DFT results

r²SCAN+rVV10 predicts that an Al2Te2Se(10-1) slab (space group Cc) (against: water) has an ionisation potential from a semi-local functional of 6.08 eV and a depth of the conduction band minimum below the vacuum level in semilocal DFT of 3.63 eV.
r²SCAN+rVV10 predicts that a Cs2LiCuTe2(001) slab (space group P-4m2) has an ionisation potential from a semi-local functional of 1.60 eV and a depth of the conduction band minimum below the vacuum level in semilocal DFT of 0.36 eV.
r²SCAN+rVV10 predicts that a Nb2O5(110) slab (space group Pbam) (remark: about 0.8 eV more on a face of like energy) has an ionisation potential from a semi-local functional of 6.68 eV and a depth of the conduction band minimum below the vacuum level in semilocal DFT of 4.61 eV. Experiment gives Nb2O5 (phase not stated) an ionisation energy of 7.79 eV and an electron affinity of 4.25 eV.
r2SCAN meta-GGA predicts that a Ca2MgMn2(CN2)5(51-1) slab (space group C2/m) (against: CdTe) has an ionisation potential from a semi-local functional of 4.28 eV and a depth of the conduction band minimum below the vacuum level in semilocal DFT of 1.62 eV.
r²SCAN+rVV10 gives a NaSi2(AsO4)3(10-14) slab (space group R-3) an ionisation potential from a semi-local functional of 8.21 eV and a depth of the conduction band minimum below the vacuum level in semilocal DFT of 3.85 eV.
r²SCAN+rVV10 predicts that the (001) surface of Cd6(SH)S5Cl (space group P21/m) has an ionisation potential from a semi-local functional of 6.12 eV and a depth of the conduction band minimum below the vacuum level in semilocal DFT of 4.29 eV.
r2SCAN meta-GGA predicts that the (001) surface of NaSrTeF (space group P4/nmm) has an ionisation potential from a semi-local functional of 3.87 eV and a depth of the conduction band minimum below the vacuum level in semilocal DFT of 0.96 eV.
r²SCAN+rVV10 gives an AlAsO4(100) slab (space group I41md) an ionisation potential from a semi-local functional of 8.02 eV and a depth of the conduction band minimum below the vacuum level in semilocal DFT of 6.33 eV.
r²SCAN+rVV10 predicts that a GaTi2VO8(001) slab (space group Cmce) (against: water) has an ionisation potential from a semi-local functional of 7.61 eV and a depth of the conduction band minimum below the vacuum level in semilocal DFT of 6.24 eV.
r2SCAN meta-GGA predicts that a CsLaTh2O6(0001) slab (space group P-3m1) has an ionisation potential from a semi-local functional of 1.74 eV and a depth of the conduction band minimum below the vacuum level in semilocal DFT of -1.47 eV.
r²SCAN+rVV10 predicts that the (110) surface of 3C-SiC (space group F-43m) has an ionisation potential from a semi-local functional of 6.23 eV and a depth of the conduction band minimum below the vacuum level in semilocal DFT of 4.56 eV. Experimentally, SiC (3C, F-43m) has an electron affinity of 3.8 eV. Experimentally, SiC (cubic, F-43m) has an ionisation energy of 7 eV (photoemission threshold).
r²SCAN+rVV10 predicts that the (101) surface of CsLaY2F10 (space group I4/mmm) has an ionisation potential from a semi-local functional of 8.73 eV and a depth of the conduction band minimum below the vacuum level in semilocal DFT of 1.47 eV.
r²SCAN+rVV10 predicts that the (010) surface of Li2CdSnS4 (space group Pmn21) has an ionisation potential from a semi-local functional of 6.31 eV and a depth of the conduction band minimum below the vacuum level in semilocal DFT of 3.74 eV.
r2SCAN meta-GGA gives a CsGaTe2(001) slab (space group C2/c) an ionisation potential from a semi-local functional of 4.39 eV and a depth of the conduction band minimum below the vacuum level in semilocal DFT of 2.61 eV.
r²SCAN+rVV10 predicts that a Li2(NH3)2Te(0001) slab (space group P-3m1) (remark: the crystal distorts in a learned potential) has an ionisation potential from a semi-local functional of 2.74 eV and a depth of the conduction band minimum below the vacuum level in semilocal DFT of 1.50 eV.
r²SCAN+rVV10 predicts that the (001) surface of Cs3Li2GeAsP2 (space group P-1) has an ionisation potential from a semi-local functional of 1.47 eV and a depth of the conduction band minimum below the vacuum level in semilocal DFT of 0.17 eV.
r2SCAN meta-GGA predicts that the (20-1) surface of Y4Sc2O9 (space group C2/m) has an ionisation potential from a semi-local functional of 6.70 eV and a depth of the conduction band minimum below the vacuum level in semilocal DFT of 2.46 eV.
r²SCAN+rVV10 gives a TiSi7C8(110) slab (space group F-43m) (remark: from the mean of two faces 0.9 eV apart) an ionisation potential from a semi-local functional of 6.06 eV and a depth of the conduction band minimum below the vacuum level in semilocal DFT of 3.87 eV.
r²SCAN+rVV10 gives a Cd(HF)F2·H2O(010) slab (space group Cmc21) an ionisation potential from a semi-local functional of 8.83 eV and a depth of the conduction band minimum below the vacuum level in semilocal DFT of 4.50 eV.
r2SCAN meta-GGA predicts that a CsPr2Te2I3(010) slab (space group Cmcm) (against: GaAs) (remark: 4f levels left out) has an ionisation potential from a semi-local functional of 5.21 eV and a depth of the conduction band minimum below the vacuum level in semilocal DFT of 2.98 eV.
r2SCAN meta-GGA predicts that the (001) surface of K2LaTh5O11N (space group P21/m) has an ionisation potential from a semi-local functional of 1.03 eV and a depth of the conduction band minimum below the vacuum level in semilocal DFT of -2.26 eV.
r²SCAN+rVV10 predicts that a BaSb2(PO4)4(0001) slab (space group R-3) has an ionisation potential from a semi-local functional of 10.34 eV and a depth of the conduction band minimum below the vacuum level in semilocal DFT of 7.74 eV.
r²SCAN+rVV10 gives an AgHfF7(001) slab (space group P21) (atoms: as cut) (remark: from the mean of two faces 2.1 eV apart) an ionisation potential from a semi-local functional of 9.51 eV and a depth of the conduction band minimum below the vacuum level in semilocal DFT of 8.30 eV.
r²SCAN+rVV10 predicts that a Cs2LiMgAsSe(001) slab (space group C2/m) has an ionisation potential from a semi-local functional of 1.63 eV and a depth of the conduction band minimum below the vacuum level in semilocal DFT of -0.17 eV.
r²SCAN+rVV10 predicts that a NiGaF7(001) slab (space group Pmma) has an ionisation potential from a semi-local functional of 10.20 eV and a depth of the conduction band minimum below the vacuum level in semilocal DFT of 9.64 eV.
r²SCAN+rVV10 gives a RaTiN2(001) slab (space group P4/nmm) an ionisation potential from a semi-local functional of 1.22 eV and a depth of the conduction band minimum below the vacuum level in semilocal DFT of 0.46 eV.
r²SCAN+rVV10 gives an AgAlF6(001) slab (space group C2/m) an ionisation potential from a semi-local functional of 10.07 eV and a depth of the conduction band minimum below the vacuum level in semilocal DFT of 8.23 eV.
r²SCAN+rVV10 gives a Ca2In(OH)S3(0001) slab (space group R-3m) an ionisation potential from a semi-local functional of 7.18 eV and a depth of the conduction band minimum below the vacuum level in semilocal DFT of 4.82 eV.
r²SCAN+rVV10 predicts that a Na2BaBi3TcO13(0001) slab (space group P-3) has an ionisation potential from a semi-local functional of 9.31 eV and a depth of the conduction band minimum below the vacuum level in semilocal DFT of 7.54 eV.
r²SCAN+rVV10 predicts that a Rb3RhIrI9(10-10) slab (space group P-6m2) (against: TiO2) (remark: about 0.5 eV more on a face of like energy) has an ionisation potential from a semi-local functional of 5.27 eV and a depth of the conduction band minimum below the vacuum level in semilocal DFT of 4.21 eV.
r²SCAN+rVV10 predicts that a GaPHCl(0001) slab (space group P-3m1) has an ionisation potential from a semi-local functional of 7.82 eV and a depth of the conduction band minimum below the vacuum level in semilocal DFT of 5.58 eV.
r²SCAN+rVV10 predicts that the (001) surface of RbCaAs (space group P4/nmm) has an ionisation potential from a semi-local functional of 2.49 eV and a depth of the conduction band minimum below the vacuum level in semilocal DFT of 0.43 eV.